Calculated properties

Si2GeP4 [P21/m]; GGA-PBE; mean distance from the P site to its 3 nearest neighbours 2.300 Å
GeSiP2O [No. 9]; GGA-PBEsol; mean distance from the P site to its 3 nearest neighbours 2.289 Å
Co3Bi2P2 [No. 12]; GGA-PBE; mean distance from the P site to its 3 nearest neighbours 2.189 Å